DFT results

| compound | symmetry | method | cell length a [Å] | cell length c [Å] |
|---|---|---|---|---|
| W2Mo2S7Se | P3m1 | PBE+D3(BJ) | 3.165 | 24.36 |